Calculated properties

1. Te3Se5 [Pm-3m, cubic]: SevenNet-l3i5 (machine-learned potential) bulk modulus B0 71 GPa
2. SnMg4GeSi2N8 [P1, triclinic]: SevenNet-0 (machine-learned potential) bulk modulus B0 150 GPa
3. ordered PtSi0.25Ge0.75 [Pm, monoclinic]: PET-OMat-S (machine-learned potential) bulk modulus B0 149 GPa
4. barium manganese iron oxide (Ba2MnFeO6) [P4/mmm, tetragonal]: PET-OMat-S (machine-learned potential) bulk modulus B0 112 GPa
5. In3PAs2 [C2221]: SevenNet-0 (machine-learned potential) bulk modulus B0 46 GPa
6. FeTi2P2Cl2 [Cm]: PET-OMat-S (machine-learned potential) bulk modulus B0 24 GPa
7. In3Al2PAs4 [Cm]: PET-OMat-S (machine-learned potential) bulk modulus B0 57 GPa
8. In4AlN5 [C2/m]: PET-OMat-S (machine-learned potential) bulk modulus B0 167 GPa
9. calcium cadmium oxide (Ca4CdO5) [Immm, orthorhombic]: MACE-MPA-0 (machine-learned potential) bulk modulus B0 106 GPa
10. Ni2Co6Si3Ge [Pm, monoclinic]: MACE-MPA-0 (machine-learned potential) bulk modulus B0 216 GPa
11. Al2Ga3P3As2 [Cm, monoclinic]: GFN1-xTB (tight binding) bulk modulus B0 62 GPa
12. PbSb2O6-type strontium metaantimonate [P-31m, trigonal]: r²SCAN+rVV10 bulk modulus B0 106 GPa
13. vanadium nickel silicide (VNiSi) [F-43m, cubic]: PET-OMat-S (machine-learned potential) bulk modulus B0 158 GPa
14. CoRhCu2Al8 [P422]: PET-OMat-S (machine-learned potential) bulk modulus B0 97 GPa
15. ordered AlW0.5Mo1.5 [P2/m, monoclinic]: SevenNet-0 (machine-learned potential) bulk modulus B0 197 GPa
16. B4As3N [P-43m, cubic]: DFT (LDA) bulk modulus B0 174 GPa
17. BiSbSeTe2 [R3m, rhombohedral]: PET-MAD-S 1.6+D3(BJ) (machine-learned potential) bulk modulus B0 32 GPa
18. Ga2NP [Pmn2_1, orthorhombic]: MACE-MPA-0 (machine-learned potential) bulk modulus B0 65 GPa
19. ruthenium cobalt silicide (RuCoSi2) [P2_1, monoclinic]: SevenNet-0 (machine-learned potential) bulk modulus B0 193 GPa
20. MoW2S4Se2 [Cm, monoclinic]: PET-OMat-S+D3(BJ) (machine-learned potential) bulk modulus B0 56 GPa
21. Al5GaSb2As4 [Pmm2, orthorhombic]: PET-MAD-S 1.6 (machine-learned potential) bulk modulus B0 61 GPa
22. zirconium tantalum niobium nitride (ZrTaNb4N6) [Cm, monoclinic]: PET-MAD-S 1.6 (machine-learned potential) bulk modulus B0 252 GPa
23. HgTe (mercury telluride) [F-43m, cubic]: AM05 bulk modulus B0 39 GPa [experiment: bulk modulus 42.3 GPa (zincblende)]
24. tin zinc oxide (Sn2ZnO3) [P2_1/m, monoclinic]: PBE+D3(BJ) bulk modulus B0 31 GPa
25. magnesium indium gallium oxide (Mg2In3GaO8) [R-3m, rhombohedral]: SevenNet-l3i5 (machine-learned potential) bulk modulus B0 137 GPa
26. ordered Sn0.25Ge0.125Si0.625 [Pm, monoclinic]: GFN1-xTB (tight binding) bulk modulus B0 79 GPa
27. SnGe2SiO8 [Pm, monoclinic]: DFT-PBEsol bulk modulus B0 234 GPa
28. cesium gold oxide (CsAuO) [I4/mmm, tetragonal]: DFT-PBEsol bulk modulus B0 26 GPa
29. Ge3Si3N8 [Cc]: PET-OMat-S (machine-learned potential) bulk modulus B0 188 GPa
30. Zn2CdTeSe2 [P3m1, trigonal]: PET-OMat-S+D3(BJ) (machine-learned potential) bulk modulus B0 53 GPa
31. CuGaSe2 (copper gallium diselenide) [P-4m2, tetragonal]: DFT (LDA) bulk modulus B0 76 GPa [experiment: CuGaSe2 (chalcopyrite, I-42d): bulk modulus 71 GPa]
32. Fe2NiPt5 intermetallic [I4/mmm, tetragonal]: PET-OMat-S (machine-learned potential) bulk modulus B0 157 GPa